Within MACE-MPA-0 (machine-learned potential), CuZnO2 (R3m, rhombohedral) is found to have a frequency of the lowest Γ-point optical mode (negative values denote imaginary frequencies) of 69.00 1/cm. Within PBE, BeZnSe2 (P3m1, trigonal) (+1.5% shear strain between [0001] and [11-20]) is found to have a frequency of the lowest Γ-point optical mode (negative values denote imaginary frequencies) of 71.30 1/cm and a relative permittivity ε_r (electronic contribution, averaged over directions) of 6.489. Within PBE+D3(BJ), Mo2SSe2Te (P3m1, trigonal) (+0.8% biaxial strain in the (0001) plane) is found to have a frequency of the lowest Γ-point optical mode (negative values denote imaginary frequencies) of 31.52 1/cm. Within r²SCAN, Y2CdS4 thiospinel (+3% biaxial strain in the (001) plane, other dimensions held) is found to have a frequency of the lowest Γ-point optical mode (negative values denote imaginary frequencies) of 64.78 1/cm, a relative permittivity ε_r (electronic contribution, averaged over directions) of 5.442 and a static refractive index n(0) averaged over directions of 2.333. Within PET-OMat-S (machine-learned potential), NiPt3Al6 (P3m1) is found to have a frequency of the lowest Γ-point optical mode (negative values denote imaginary frequencies) of 68.89 1/cm. cuprite (dicopper oxide) (-0.75% uniaxial strain along [001]) was studied in LDA+U, where its frequency of the lowest Γ-point optical mode (negative values denote imaginary frequencies) equals 68.07 1/cm. Within PBE, GeSi5 (I-4m2, tetragonal) (-2.25% biaxial strain in the (001) plane, other dimensions held) is found to have a frequency of the lowest Γ-point optical mode (negative values denote imaginary frequencies) of 105.7 1/cm. titanium orthosilicate (Pnc2, orthorhombic) was studied in SevenNet-l3i5 (machine-learned potential), where its frequency of the lowest Γ-point optical mode (negative values denote imaginary frequencies) equals 166.1 1/cm. LaCu2InO4 (C2/m, monoclinic) (-2% biaxial strain in the (001) plane) was studied in SevenNet-0 (machine-learned potential), where its frequency of the lowest Γ-point optical mode (negative values denote imaginary frequencies) equals 77.30 1/cm. Within PET-OMat-S (machine-learned potential), rock-salt indium(II) telluride (-1.2% biaxial strain in the (001) plane) is found to have a frequency of the lowest Γ-point optical mode (negative values denote imaginary frequencies) of 47.20 1/cm. Within r²SCAN, ordered Ge0.5Si0.5O2 (Cmmm, orthorhombic) is found to have a frequency of the lowest Γ-point optical mode (negative values denote imaginary frequencies) of 194.7 1/cm. magnesium silicon arsenide (R-3m, rhombohedral) was studied in MACE-MPA-0 (machine-learned potential), where its frequency of the lowest Γ-point optical mode (negative values denote imaginary frequencies) equals 121.2 1/cm. B20 ruthenium monosilicide was studied in AM05, where its frequency of the lowest Γ-point optical mode (negative values denote imaginary frequencies) equals 166.8 1/cm. ordered Si0.5Ge0.5 (Pmm2, orthorhombic) was studied in Tersoff (force field), where its frequency of the lowest Γ-point optical mode (negative values denote imaginary frequencies) equals 125.8 1/cm. ordered Zr0.25Ti0.75O2 (P2/m, monoclinic) was studied in PBEsol, where its frequency of the lowest Γ-point optical mode (negative values denote imaginary frequencies) equals -119.0 1/cm, its relative permittivity ε_r (electronic contribution, averaged over directions) equals 7.165 and its static refractive index n(0) averaged over directions equals 2.677. Within GFN1-xTB (tight binding), wurtzite boron monophosphide (-0.5% biaxial strain in the (0001) plane) is found to have a frequency of the lowest Γ-point optical mode (negative values denote imaginary frequencies) of 191.8 1/cm. Within MACE-MPA-0 (machine-learned potential), Pd2Co3 (R-3m, rhombohedral) is found to have a frequency of the lowest Γ-point optical mode (negative values denote imaginary frequencies) of 68.97 1/cm. Within non-SCC DFTB+LJ (tight binding), a sheet of MoS2 (+1.5% uniaxial strain along a shortest lattice vector) is found to have a frequency of the lowest Γ-point optical mode (negative values denote imaginary frequencies) of 478.6 1/cm. Within MACE-MPA-0 (machine-learned potential), ordered Sn0.5Si0.5O2 (Cmmm, orthorhombic) (on the lattice of SnGeO4) is found to have a frequency of the lowest Γ-point optical mode (negative values denote imaginary frequencies) of 148.3 1/cm. YInGa2N4 (R3m) was studied in PET-MAD-S 1.6 (machine-learned potential), where its frequency of the lowest Γ-point optical mode (negative values denote imaginary frequencies) equals -141.5 1/cm. C15 ScAl2 (Fd-3m) (+4.5% biaxial strain in the (001) plane) was studied in PBEsol, where its frequency of the lowest Γ-point optical mode (negative values denote imaginary frequencies) equals 132.7 1/cm. Within PBE, aluminium nitride is found to have a frequency of the lowest Γ-point optical mode (negative values denote imaginary frequencies) of 237.4 1/cm, a relative permittivity ε_r (electronic contribution, averaged over directions) of 4.542, a static refractive index n(0) averaged over directions of 2.131 and a signed birefringence (n_ε − n_ω) of 0.051. As measured, it has an electronic permittivity of 4.6 and a refractive index of 2.2. marcasite-type ruthenium diantimonide (-1% biaxial strain in the (001) plane) was studied in PBEsol, where its frequency of the lowest Γ-point optical mode (negative values denote imaginary frequencies) equals 88.74 1/cm. Within PET-OMAD-S (machine-learned potential), a 2D sheet of WPCl (+2% biaxial strain in its plane) is found to have a frequency of the lowest Γ-point optical mode (negative values denote imaginary frequencies) of 197.2 1/cm.